Compound & Symmetry & Case & Method & Remark & Result \\
\hline
Mg8Bi intermetallic & I4/mmm & (100) surface, 9.7 Å film & HSE06 hybrid DFT & doubtful: it includes the strain energy of another functional's geometry & surface energy 0.70 J/m2 \\
CrRh2 intermetallic & Cmcm & - & r2SCAN meta-GGA & - & volume 12.9 Å³/atom \\
Au5Al intermetallic & P-62m & (10-10) surface, 8.6 Å film & r2SCAN meta-GGA & - & theoretical band gap 0.00 eV \\
quadruple perovskite AgCu3V4O12 & - & Ag_V^0, 40-atom cell & r2SCAN meta-GGA & - & mean outward shift of the defect site's first shell of neighbours 0.217 Å; largest shift of a host atom 0.226 Å \\
lanthanum cobalt antimonide LaCoSb2 & P4/nmm & (100) surface, 8.7 Å film & HISS & - & theoretical band gap 0.00 eV \\
TaSn3S4Se4 & Pm & Cl_Se (site 1 of 3), 1 in 8 & mBEEF & - & density of states within about 0.4 eV of the Fermi level 0.263 states/eV per atom \\
Hf2Zr2CN & Cmmm & - & r2SCAN+SOC & - & density of states within about 0.2 eV of the Fermi level 0.480 states/eV per atom \\
Rb2CaZn2Se2S2 & Cm & - & SevenNet-0 (machine-learned potential) & - & volume 27.6 Å³/atom \\